DFT results

Compound & Space group & System & Functional & Remark & Density of states within about 0.4 eV of the Fermi level [states/eV per atom] \\
\hline
SSeZr & No. 186 & - & DFT (LDA) & doubtful & 0.302 \\
Mg5In2 & C2/m & Ga substituting for In (site 2 of 2), 25% Ga & DFT-PBE & - & 0.375 \\
LiMgPtSn & No. 216 & neutral magnesium antisite on the tin site, calculated in a cell of 32 atoms & DFT-PBEsol & - & 0.255 \\
Hf₃Si₂ & No. 127 & neutral silicon vacancy, calculated in a cell of 30 atoms & DFT-r2SCAN & - & 0.681 \\